formula, space group, functional, calculated Eg [eV], expt.
SrO, P63/mmc, hybrid DFT (HSE06), 4.71, SrO (Fm-3m): band gap 5.7 eV
tetragonal BeLi₂S₄Si, "I4̄, #82", hybrid DFT (HSE06), 4.23, -
rhombohedral Au₃NaTe₂, "R3̄m, #166", HSE06 with spin-orbit coupling, 2.19, -
PdSiSe, Pca21, r2SCAN+rVV10, 0.28, -
hexagonal As₃Cs₃GeLi₂, "P6̄2m, #189", hybrid DFT (HSE06), 1.60, -
monoclinic Li₅O₈Sc₂Ta, "C2, #5", DD-r2SCANH with spin-orbit coupling, 6.30, -
Rb2BiF5, P4mm, G0W0 with spin-orbit coupling, 7.19, -
tetragonal Cl₆Cs₂CuTi, "I4/mmm, #139", hybrid DFT (HSE06), 2.70, -
orthorhombic O₇TaY₃, "C222₁, #20", hybrid DFT (HSE06), 5.18, -
cubic F₆InRb₂Sc, "Fm3̄m, #225", hybrid DFT (HSE06), 4.69, -
rhombohedral Au₃Rb₂Sb₂Tl, "R3̄m, #166", hybrid DFT (HSE06), 0.70, -
orthorhombic CNRbS, "Ima2, #46", hybrid DFT (HSE06), 5.41, -
orthorhombic AsMgNa, "Pnma, #62", hybrid DFT (HSE06), 1.76, -
tetragonal BaHI, "P4/nmm, #129", hybrid DFT (HSE06), 3.66, -
orthorhombic CsSe₃Ta, "Cmc2₁, #36", hybrid DFT (HSE06), 0.46, -
K2MoO3(TeO3), R3m, hybrid DFT (HSE06), 3.48, -